Calculated properties

AgGaTeS in No. 9 | r2SCAN | powder d: 59.1 pm/V | largest d with pump and harmonic polarised alike: 105 pm/V | Miller ratio: 0.166 pm/V
Zn2NCl in No. 33 | r2SCAN | powder d: 3.00 pm/V | largest d with pump and harmonic polarised alike: 6.06 pm/V | Miller ratio: 0.080 pm/V
BiTa3(PO4)6 in No. 146 | r2SCAN | powder d: 0.74 pm/V | largest d with pump and harmonic polarised alike: 1.02 pm/V | Miller ratio: 0.074 pm/V
indium tantalum fluoride (InTaF6) in No. 1 | r2SCAN | powder d: 0.15 pm/V | largest d with pump and harmonic polarised alike: 0.26 pm/V | Miller ratio: 0.031 pm/V
C6H8BKN4 in No. 36 | r2SCAN | powder d: 0.23 pm/V | largest d with pump and harmonic polarised alike: 0.55 pm/V | Miller ratio: 0.059 pm/V
GeO2N in No. 6 | r2SCAN | powder d: 0.59 pm/V | largest d with pump and harmonic polarised alike: 1.43 pm/V | Miller ratio: 0.150 pm/V
AgHg2BS4 in Pmn21 | r2SCAN | powder d: 28.8 pm/V | largest d with pump and harmonic polarised alike: 62.8 pm/V | Miller ratio: 0.082 pm/V
SnO in Pca21 | r2SCAN | powder d: 4.33 pm/V | largest d with pump and harmonic polarised alike: 10.4 pm/V | Miller ratio: 0.031 pm/V